DFT results

[hybrid DFT (HSE06)] ordered ZnAl0.5Ga1.5Se4 in R-3m, rhombohedral: calculated band gap = 1.47 eV
[SG4] Al3 Ru5 Ta2 in P-1, triclinic, neutral Ru-site vacancy (VRu) (site 2 of 3), 30-atom host supercell: electronic density of states near the Fermi level (within about 0.4 eV) = 0.452 states/eV per atom
[hybrid DFT (HSE06)] FeNiAl2 in P4/mmm, Cu substituting for Ni, 1 in 8: substitution energy E_sub = 0.78 eV
[DFT (r2SCAN)] La4 Mn1 O1 Se6 in P6_3mc, hexagonal, Hf incorporated on the La sublattice (HfLa) (site 1 of 2), 1 of 8 replaced: calculated widest DOS gap near the Fermi level EF = 1.507 eV
[DFT-PBEsol] Cr1 Hf2 N3 in Immm, orthorhombic, neutral H interstitial (H_i), 30-site supercell, all Δμ = 0 relative to the elemental phases: E_f = 1.65 eV
[PET-MAD-S 1.6 (machine-learned potential)] (10-11) Ge4 Pd2 Pt1 surface in R-3m, rhombohedral, thickness t = 13.5 Å: surface energy σ = 0.80 J/m^2
[hybrid DFT (HSE06)] Cs2ZrO3 in Cmcm, Ta substituting for Zr, 1 in 6: substitution energy E_sub = 2.76 eV
[r2SCAN+D3(BJ)] ordered ZnS0.25Te0.75 in P1, triclinic, neutral Te-site vacancy (VTe) (site 1 of 3), 32-site supercell, all Δμ = 0 relative to the elemental phases: E_f = 3.22 eV
[hybrid DFT (HSE06)] Si2S3O in C2: G_Hill = 25.78 GPa, polycrystalline Young's modulus (Hill) = 60.44 GPa, formation energy referenced to the I-42d phases of SiS2 and SiO2 = 73.04 meV/atom, VRH Poisson's ratio = 0.172, longitudinal wave velocity of the polycrystalline aggregate = 5.387 km/s, polycrystalline transverse sound velocity = 3.389 km/s
[DFT (r2SCAN)] Fr1 Lu1 O2 in P6_3/mmc, hexagonal, neutral Fr-site vacancy (VFr), 32-atom host supercell (remark: doubtful: the moment doesn't fit the electron count, so bands are partly filled on this k-mesh): net spin magnetisation per cell = 0.889 Bohr magnetons, maximum site-projected spin moment = 0.054 Bohr magnetons
[hybrid DFT (HSE06)] wolframite indium orthoniobate, Re incorporated on the Nb sublattice (ReNb), 1 of 4 replaced: substitution energy E_sub = 5.13 eV
[DFT (r2SCAN)] MgTl2SiTe3Se in Cm: incompressibility = 22 GPa
[hybrid DFT (HSE06)] Ca2Ir2GaAl in C2/c, Au substituting for Ir, 1 in 8 (remark: doubtful): substitution energy E_sub = -0.07 eV
[DFT-PBEsol] Sc3InGaN5 in Imm2, (010) surface, 4.5 Å film: ionization potential = 4.13 eV
[PBEsol+SOC] Fe2Mo in P63/mmc, (10-10) surface, 4.0 Å film: work function Φ = 4.50 eV
[DFT (r2SCAN)] (0 1 0) B4 Hf1 Nb2 surface in Immm, orthorhombic, thickness t = 8.3 Å: surface energy σ = 4.07 J/m^2
[DFT (r2SCAN)] ordered Ge1.5Si1.5N4 in R3, rhombohedral, Ga incorporated on the Ge sublattice (GaGe), 1 of 6 replaced: substitution energy E_sub = 0.78 eV
[DFT-PBEsol] Pt3 S2 Se6 V1, two-dimensional crystal: work function Φ = 4.92 eV
[DFT-PBEsol] Al4 Pt4 Sr3 in I-42m, tetragonal, neutral Al antisite on the Pt site (AlPt), 33-site supercell, all Δμ = 0 relative to the elemental phases: E_f = 2.06 eV
[MACE-MPA-0 (machine-learned potential)] Co3 Ni7 in C2/m, monoclinic, neutral Co-site vacancy (VCo) (next to 12 Ni), Ni-rich limit, 30-atom supercell: E_f = 1.43 eV
[BEEF-vdW] Nb4 W3 in P1, triclinic, neutral Nb-site vacancy (VNb) (site 2 of 4), W-rich limit, 35-atom supercell (remark: doubtful: it includes the strain energy of another functional's geometry): E_f = 3.95 eV
[DFT-PBEsol] O4 Sn1 Ti1 in I4_1md, tetragonal: hole conductivity effective mass (directional harmonic mean) = 1.768 m_e, formation energy referenced to the P42/mnm phases of SnO2 and TiO2 = 44.65 meV/atom
[MACE-MPA-0 (machine-learned potential)] La1 Ni3 Zn2 in Cmcm, orthorhombic: lowest ω_opt(Γ) (< 0 if imaginary) = 32.02 cm-1
[DFT (r2SCAN)] (0 1 0) ordered HgSe0.2Te0.8 surface in Cm, monoclinic, thickness t = 4.6 Å: electron affinity (EA) = 3.76 eV
[DFT (r2SCAN)] (11-20) Ag4 Al3 surface in R3m, rhombohedral, thickness t = 5.8 Å (remark: doubtful): electronic density of states near the Fermi level (within about 0.2 eV) = 0.248 states/eV per atom
[DFT-PBEsol] (10-10) Ge1 In2 La3 surface in P-3m1, trigonal, thickness t = 14.0 Å: surface energy σ = 0.98 J/m^2
[WC] Sc3SiTe2 in C2/m, Sn substituting for Si, 1 in 6: electronic density of states near the Fermi level (within about 0.4 eV) = 0.424 states/eV per atom
[AM05] Au4 Ca3 In2 Zn2 in P-3m1, trigonal, neutral In antisite on the Zn site (InZn), 33-site supercell, all Δμ = 0 relative to the elemental phases (remark: doubtful: it includes the strain energy of another functional's geometry): E_f = -0.31 eV
[DFT (LDA)] Cr3Si-type V3As, W incorporated on the vanadium sublattice (W_V), 1 of 24 replaced (remark: doubtful: it includes the strain energy of another functional's geometry): substitution energy E_sub = 0.75 eV
[BEEF-vdW] Ag1 P1 S1 in Pnma, orthorhombic, Te incorporated on the S sublattice (TeS), 1 of 8 replaced (remark: doubtful: it includes the strain energy of another functional's geometry): substitution energy E_sub = 0.82 eV
[DFT-PBEsol] Sr4CaTe5 in I4/mmm, (110) surface, 13.1 Å film: surface energy σ = 0.32 J/m^2
[hybrid DFT (HSE06)] Mg3 Rh2 Ru1 Sn3 in P-62m, hexagonal (remark: doubtful: it includes the strain energy of another functional's geometry): ΔHf = -0.48 eV atom⁻¹